| crystal | symmetry | system | functional | remark | surface energy σ [J m-2] |
|---|---|---|---|---|---|
| Bi3SCl7 | P3m1 | (11-20) surface | r2SCAN+D4 | - | 0.33 |
| Ta12MoO33 | C2 | (2 0 -1) surface | DFT-r2SCAN | may be polar | 1.18 |